Computed values

We ran DFT-r2SCAN on CdO (space group R3m) and found that its electron effective mass is 0.06 m_e. As measured, CdO (Fm-3m) has an electron mass of 0.14 m_e.
We ran DFT-r2SCAN on RbV₂SbO₈ (space group #62) and found that its electron effective mass is 3.50 m_e.
We ran r²SCAN+rVV10 on ordered Rb₀.₄Li₀.₆I (space group #12) and found that its electron effective mass is 0.32 m_e.
We ran r²SCAN+rVV10 on ordered La₂Se₀.₅S₂.₅ (space group #71) and found that its electron effective mass is 0.50 m_e.
When Cs₃KBi₂O₅ (space group #8) is calculated with r²SCAN+rVV10, the electron effective mass is 2.00 m_e.
We ran DFT-r2SCAN on SrHfV₂O₈ (space group #12) and found that its electron effective mass is 1.30 m_e.
We ran DFT-r2SCAN on RbInHfF₆ (space group #163) and found that its electron effective mass is 0.66 m_e.
We ran DFT-r2SCAN on Sr₃La₄O₉ (space group #146) and found that its electron effective mass is 0.66 m_e.
We ran DFT-r2SCAN on Zn₃MnCr₈Se₁₆ (space group #160) and found that its electron effective mass is 0.61 m_e.
We ran r²SCAN+rVV10 on US₂Cl₂ (space group #12) and found that its electron effective mass is 14.00 m_e.
When TiAuGa (space group F-43m) is calculated with DFT-r2SCAN, the electron effective mass is 0.91 m_e.
We ran DFT-r2SCAN on Lu(CO3)(OH) (space group P212121) and found that its electron effective mass is 4.90 m_e.
When AuSe₄S₂Cl₂ (space group #2) is calculated with r²SCAN+rVV10, the electron effective mass is 3.30 m_e.
When SrCr2(P2O7)2 (space group P-1) is calculated with r²SCAN+U, the electron effective mass is 1.90 m_e.
When Ag₂MgSiSe₄ (space group #121) is calculated with r²SCAN+rVV10, the electron effective mass is 0.18 m_e.
When K₂PbMnI₆ (space group #148) is calculated with r²SCAN+U+rVV10, the electron effective mass is 0.75 m_e.